Calculated properties

| formula | case | method | remark | Et − Ev (+1/0), a-Al₂O₃ [eV] |
|---|---|---|---|---|
| near-interfacial H_i defect in an a-Al₂O₃/a-SiO₂ stack | d = 3.5 Å from interface 2 into a-SiO₂, bonding: 1 O (q = +1), 2 Al (q = -1) | TASK | one site in one model; a metastable level in HSE06; not converged with the cell's size; its depth differs with its charge; the same calculation in HSE06 missed its lab check | 4.13 |